Computed values

| Crystal | System | Method | Remark | Result |
|---|---|---|---|---|
| wurtzite GaN | Os(Ga) center, net spin 2 μB at charge +3 and 1 μB at charge +2 | r²SCAN + one-dimensional multiphonon theory with HSE06 coupling | the repulsion is overstated; such values missed their lab check badly, and real capture can be far faster | direct multiphonon hole capture cross-section at 300 K, charge state +2 3.3e-22 cm² |
| β-Si3N4 | Sb(Si) center, net spin 0 μB at charge -1 and 1 μB at charge -2 | HISS + one-dimensional multiphonon theory with HSE06 coupling | it has rearranged away from the named sites; such values missed their lab check badly, and real capture can be far faster | direct nonradiative multiphonon electron capture cross section at T = 300 K, initial charge state -1 9.7e-21 cm² |